formula; symmetry; system; theory; remark; result
Zn3S2Te; Imm2; (100) surface, 9.9 Å film; LDA; doubtful: it includes the strain energy of another functional's geometry; surface energy 0.47 J/m²
Hf4C3N; -; (110) film, about 11 Å thick ({100} on the underlying cubic axes); r2SCAN; -; density of states within about 0.2 eV of the Fermi level 0.147 states/eV per atom
AgSb2Te4; R-3m; sheet, 2 layers; TM; -; computed band gap 0.00 eV
Zr3NbN3(1 1 0) slab; Cmcm, #63; 12.6 Å film; HSE06; doubtful: it includes the strain energy of another functional's geometry; surface energy 3.08 J/m²
Sc3Ta2NbC6; -; (010)-oriented film, about 14 Å thick ({11-20} on the underlying hexagonal axes); HSE06; -; computed band gap 0.00 eV
Pb2ZrNbO6; R3m; Cu substituting for Pb (site 1 of 2), 1 in 8; SevenNet-l3i5 (machine-learned potential); -; substitution energy 0.38 eV
A15 V3Pd; -; Pt dopant on a vanadium site, 1 in 24; r2SCAN; -; substitution energy -1.00 eV
LaAg6Al2; P4/mmm, #123; neutral Ag vacancy defect (14-fold site), 36-atom cell, from the pure elements; HSE06; doubtful: it includes the strain energy of another functional's geometry; formation energy 0.92 eV